Zn₂PH₂F₃ (space group Pmmn), (001)-oriented surface / r2SCAN / IP: 6.21 eV
W₂SeS₃ (space group Cmce), (001)-oriented surface / r2SCAN / IP: 5.48 eV
NaSrSnSe (space group F4̄3m), (100)-oriented surface / r2SCAN / IP: 3.47 eV
La₂AlRhO₆ (space group Pmc2₁), (010)-oriented surface / r2SCAN / IP: 4.78 eV
beta-indium monoselenide (space group P6₃/mmc), (0001)-oriented surface / r2SCAN / IP: 5.95 eV
Sr₂₆Zn₁₂HfO₄₀ (space group Cm), (010)-oriented surface / r2SCAN / IP: 2.92 eV
RbCuS₄ (space group C2/c), (010)-oriented surface / r2SCAN / IP: 4.20 eV
TaOBr₃ (tantalum oxytribromide) (space group C2/m), (201̄)-oriented surface / r2SCAN+rVV10 / IP: 7.21 eV
Na₆(BO₄)(BO₃) (space group P2₁), (102̄)-oriented surface / r2SCAN / IP: 4.03 eV
Cs₂Ni₅Al₂V₂O₁₄ (space group P1̄), (001)-oriented surface / r2SCAN+U+rVV10 / IP: 3.30 eV
BaTiN2 (space group P4/nmm), (001) surface / r2SCAN / IP: 1.78 eV
BaSi₂O₅ (barium disilicate) (space group P2₁/c), (100)-oriented surface / r2SCAN / IP: 3.65 eV
SrCdO₂ (space group R3̄m), (011̄2)-oriented surface / r2SCAN / IP: 5.00 eV
CsBaSiTe₃ (space group C2/m), (001)-oriented surface / r2SCAN / IP: 2.97 eV
CaO₂ (calcium peroxide) (space group Pa3̄), (100)-oriented surface / r2SCAN / IP: 4.25 eV
GeS2 (space group Ibam), (110) surface / r2SCAN / IP: 6.66 eV
rock-salt CaO (space group Fm-3m), (100) surface / r2SCAN / IP: 4.25 eV
La2Mo3O12 (space group P-421m), (201) surface / r2SCAN / IP: 7.37 eV
In₄Ga₂O₉ (space group Cmcm), (010)-oriented surface / r2SCAN / IP: 6.18 eV
Ca₄Nb₂O₉ (space group P3̄c1), (0001)-oriented surface / r2SCAN / IP: 3.97 eV
BeGeN₂ (space group Pna2₁), (120)-oriented surface / r2SCAN / IP: 5.49 eV
HoCuZn2O4 (space group P-3m1), (10-10) surface / r2SCAN (remark: 4f levels left out) / IP: 4.59 eV
PmCd₂F₇ (space group P1̄), (0001)-oriented surface / r2SCAN+rVV10 (remark: 4f levels left out) / IP: 8.40 eV
Bi₂Te₃ (bismuth telluride) (space group P3̄c1), (0001)-oriented surface / r2SCAN+rVV10 / IP: 5.46 eV [experiment: Bi2Te3 (R-3m): ionisation energy 5.3 eV (photoemission threshold)]